MnPdPt in I4/mmm, (116) surface | r2SCAN | workfunction 4.85 eV
Na2ZnSn(110) in Cmcm | r2SCAN | workfunction 3.00 eV